Calculated properties

Q: What does r2SCAN on HSE06 geometries give for a pair made of a substitutional S atom and a substitutional Au atom (S_Si–Au_Si) in diamond cubic Si in Fd-3m (charge 0, spin 1/2, about Cs symmetry, nucleus: Au with 3 Si at 2.35 to 2.38 Å and 1 S at 2.77 Å, part of the defect and with the most spin) (remark: transition-metal guests' couplings missed their lab check; the orbital term is left out, and may be large)?
A: The isotropic ¹⁹⁷Au hyperfine coupling a is -46.2 MHz and the axial ¹⁹⁷Au hyperfine coupling b (A∥ = a + 2b) is 19.8 MHz.